Calculated properties

Q: What does DFT (PBEsol) give for Cr3 N2 (space group No. 166)?
A: The density of states within about 0.2 eV of the Fermi level is 0.740 states/eV per atom.

Q: What does hybrid DFT (HSE06) give for Ag1 Au2 Mg2 Ti2 Zn1 (space group No. 115)?
A: The formation energy is -0.28 eV/atom.

Task: estimate the r2SCAN+D3(BJ) result for F6 Sr1 V1 Zn1 (space group No. 149).
Answer: formation energy -3.26 eV/atom

Q: What does DFT (PBEsol) give for Al5 Pt1 Zn1 (space group No. 123) (remark: without LO-TO splitting)?
A: The highest zone-center phonon frequency is 310 cm-1.

Task: estimate the hybrid DFT (HSE06) result for H2 Hf1 Se1 (space group No. 31).
Answer: computed smallest direct gap 0.810 eV

Q: What does DFT (PBEsol) give for Ga1 La2 Pd1 (space group No. 38) (remark: without LO-TO splitting)?
A: The highest zone-center phonon frequency is 164 cm-1.

Task: estimate the MVS result for Nb2 Pt1 S4 Se2 (space group No. 156).
Answer: density of states within about 0.2 eV of the Fermi level 0.481 states/eV per atom

Q: What does SevenNet-0 (machine-learned potential) give for Mg2Pd3As (space group R-3m)?
A: The lowest optical phonon at the zone centre (negative if imaginary) is -46.47 cm⁻¹.